a-Al3O3N, reaction Al-N + H2 → Al-H + H-N of one molecule with one Al-N bond, at one 2.04 Å bond picked for a low transition state, with the attacked Al bonded to 1 O and 3 N, and the leaving N to 4 Al at angles of 107°, 110° and 112° to the bond, in the product | r2SCAN+rVV10 (remark: a learned potential made the glass) | Bader charge of the attacked Al: 2.38 e | Bader charge of the leaving N: -2.01 e | Bader charge of the molecule's attacking H: -0.74 e | Bader charge of the transferred H: 0.38 e
O_i near the a-HfO2/a-InGa3Zn2O8 interface, 6.3 Å into the amorphous InGa3Zn2O8 from interface 1, bonded to 1 Ga + 1 O at charge +1, bonded to 1 Ga + 1 In + 2 Zn at charge -2 | HISS (remark: one site in one model; includes a wider rearrangement of the stack; the defect moves or rebonds away from this site; not converged with the cell's size; its depth differs with its charge; the same calculation in HSE06 missed its lab check) | effective correlation energy U (charge 0): 1.93 eV | effective correlation energy U (charge -1): -1.74 eV
cobalt interstitial in amorphous Ta2O5, Fermi level at mid-gap | r2SCAN+rVV10 on r2SCAN geometries (remark: not checked against measurements; a learned potential made the glass) | most stable charge state: 2 e
Co/Si-terminated CoSi2(110): SiI3OC(CH3)(CHC(CH3)(O))* -> acac* + SiI3*, acac: acetylacetonate | rev-vdW-DF2 (remark: this method missed its lab check; a lower path, on which other bonds change too, may exist) | energy of the transition state relative to the gas-phase reactant: -1.64 eV